formula  space group  functional  result
CoFeRhS4  No. 91  DFT (r2SCAN)  average Co Bader charge 0.87 e; average Fe Bader charge 1.31 e; average Rh Bader charge 0.62 e; average S Bader charge -0.70 e
Mg2Pd5As2  No. 123  DFT (r2SCAN)  average Mg Bader charge 1.62 e; average Pd Bader charge -0.55 e; average As Bader charge -0.24 e
TlGeBr2Cl  Cm  r2SCAN+rVV10  average Tl Bader charge 0.76 e; average Ge Bader charge 1.04 e; average Br Bader charge -0.58 e; average Cl Bader charge -0.65 e
Tl3ScCr2Se6  No. 12  DFT (r2SCAN)  average Tl Bader charge 0.57 e; average Sc Bader charge 1.80 e; average Cr Bader charge 1.28 e; average Se Bader charge -1.01 e
C12H10Li2N4O10  P21/m  r2SCAN+rVV10  average Li Bader charge 0.91 e; average C Bader charge 0.96 e; average O Bader charge -1.27 e; average N Bader charge -1.29 e; average H Bader charge 0.44 e
HoCuPb  P63/mmc  DFT (r2SCAN)  average Ho Bader charge 1.56 e; average Cu Bader charge -0.43 e; average Pb Bader charge -1.13 e
Hf2Co12B7  No. 174  DFT (r2SCAN)  average Hf Bader charge 1.88 e; average Co Bader charge -0.04 e; average B Bader charge -0.47 e
SrAs3  C2/m  r2SCAN+rVV10  average Sr Bader charge 1.44 e; average As Bader charge -0.48 e